Simulation summary

Crystal; Case; Functional; Remark; Calculated host bandgap before doping [eV]
Si₃Ge (P-4m2) doped with arsenic to 1.9×10²⁰ cm⁻³ (0.521% of the silicon sites); ordered alloy, neutral dopant supercell, mm2 site bonded to 2 Si and 2 Ge, cell not relaxed after doping (undoped r2SCAN lattice), no spin-orbit; LAK on r2SCAN geometries; not checked against measurements; 0.929
heavily tin-doped AlAs (F-43m, 1.4×10²¹ dopant atoms/cm³ on 6.25% of the aluminum sites); without spin-orbit coupling, periodic arrangement of neutral dopant atoms, undoped bulk r2SCAN cell dimensions; HSE06 on r2SCAN geometries; not checked against measurements; 2.085